Calculated properties

| Formula | System | Method | Remark | Segregation energy from its most stable site in bulk Ir (negative if bound) (most stable site) [eV] |
|---|---|---|---|---|
| Zn at the grain boundary of a Σ7 (321)[1̄11] symmetric tilt bicrystal of fcc Ir | with 1.21 solute atoms per square nanometre | RPBE | the same calculation in r2SCAN missed its lab check | -0.17 |